First-principles data

With the study of a defect in HSE06 (with r²SCAN+rVV10's lattice and size correction), we obtain for the S vacancy (V_S) in Sb2As2OSe2S3 (P-1, no. 2) a HSE06 donor charge transition level below the conduction band minimum of 1.78 eV and a distance of the deepest anion-vacancy transition level from the closest band edge in HSE06 of 0.74 eV.

Calculations on S substituting for N (S_N) in ZnGeN2 (I-42d, no. 122) with a hydrogen-like model (on r²SCAN's band mass) (remark: a hydrogen-like estimate) yield a HSE06 donor charge transition level below the conduction band minimum of 0.03 eV and a HSE06 depth of the defect's deepest level from the nearer band edge of 0.03 eV.